Computed values

We ran HSE06 on r²SCAN geometries on an O atom (bonded to 2 In and 1 Ga at 1.88 to 2.08 Å) in In-Ga-Zn oxide (amorphous, 10:1:1 metal atomic ratio) (melt-quench model no. 2, without defects) (remark: such values missed their lab check; a learned potential made the glass) and found that its C_Q(¹⁷O) is 2.51 MHz. We ran r²SCAN with semicore states on an O atom (bonded to 2 Ga and 1 Zn at 1.85 to 1.96 Å) in In-Ga-Zn oxide (amorphous, 1:3:6 metal atomic ratio) (melt-quench model no. 3, without defects) (remark: such values missed their lab check; a learned potential made the glass) and found that its C_Q(¹⁷O) is 5.23 MHz. We ran r²SCAN with semicore states on an O atom (bonded to 2 In and 1 Ga at 1.83 to 2.11 Å) in amorphous InGaZnO4 of low density (5.24 g/cm³) (defect-free, quenched sample 1) (remark: such values missed their lab check; a learned potential made the glass) and found that its C_Q(¹⁷O) is 5.94 MHz. When an O atom (bonded to 3 In and 1 Zn; 2.70 Å from the defect) at an O vacancy holding two H (charge +2; as one H on metal and a hydroxyl; the missing O was bonded to 2 In, 1 Ga and 1 Zn; nearest metals In at 1.6 Å, Ga at 2.4 Å, In at 2.5 Å, Zn at 2.8 Å and In at 3.7 Å) in In-Ga-Zn oxide (amorphous, 4:1:1 metal atomic ratio) is calculated with HSE06 on r²SCAN geometries (remark: such values missed their lab check; a learned potential made the glass), the C_Q(¹⁷O) is 3.72 MHz. We ran DFT (r2SCAN) on an O atom (bonded to 3 In and 1 Zn; 3.44 Å from the defect) at an O vacancy holding one H (charge -1; as H on metal; the missing O was bonded to 2 In and 1 Zn; nearest metals Ga at 1.1 Å, Zn at 1.8 Å, Zn at 2.0 Å, In at 3.3 Å and Zn at 3.4 Å) in In-Ga-Zn oxide (amorphous, 3:1:1 metal atomic ratio) (remark: such values missed their lab check; a learned potential made the glass; it may ionize in a larger cell; metals trap two of the electrons, and in HSE06 such forms are almost never as stable as charge +1) and found that its C_Q(¹⁷O) is -1.80 MHz and its asymmetry parameter η of the electric field gradient tensor is 0.47. When an O atom (bonded to 2 In and 1 Zn; 3.20 Å from the defect) at an O vacancy (charge +2; the missing O was bonded to 4 In; nearest metals In at 2.2 Å, In at 2.4 Å, In at 2.4 Å, In at 2.4 Å and Zn at 3.6 Å) in In-Ga-Zn oxide (amorphous, 5:1:3 metal atomic ratio) is calculated with HSE06 on r²SCAN geometries (remark: such values missed their lab check; a learned potential made the glass), the C_Q(¹⁷O) is 4.38 MHz. We ran DFT (r2SCAN) on an O atom (bonded to 1 In and 2 Ga; 3.54 Å from the defect) at an O vacancy (charge 0; the missing O was bonded to 1 In and 2 Ga; nearest metals Ga at 1.6 Å, In at 2.2 Å, Ga at 3.1 Å, Ga at 3.7 Å and In at 3.8 Å) in amorphous In-Ga oxide (In:Ga = 1:1) (remark: such values missed their lab check; a learned potential made the glass) and found that its C_Q(¹⁷O) is 5.41 MHz and its asymmetry parameter η of the electric field gradient tensor is 0.17. When an O atom (bonded to 2 In and 1 Ga; 2.74 Å from the defect) at an O vacancy holding one H (charge -1; as H on metal; the missing O was bonded to 1 In, 1 Ga and 2 Zn; nearest metals In at 1.4 Å, In at 2.1 Å, In at 2.1 Å, Zn at 3.0 Å and Ga at 3.4 Å) in In-Ga-Zn oxide (amorphous, 4:2:3 metal atomic ratio) is calculated with LAK on r²SCAN geometries (remark: such values missed their lab check; a learned potential made the glass; metals trap two of the electrons, and in HSE06 such forms are almost never as stable as charge +1), the C_Q(¹⁷O) is 4.54 MHz.